Simulation summary

1. RaVHO2 (P4/mmm, tetragonal): r²SCAN+U+rVV10 density 7.87 g/cm³, energy above competing phases -41 meV/atom
2. PmAgSb2 (P4/nmm, tetragonal): r²SCAN+rVV10 (remark: 4f moments left out) net moment 0.00 μB/atom
3. BaCuSeF (Cmme, orthorhombic): hybrid DFT (HSE06) net moment 0.00 μB/atom
4. lead carbonate (Cc, monoclinic): hybrid DFT (HSE06) calculated band gap 5.07 eV; vs lab value: PbCO3 (Pnma): band gap = 4.4 eV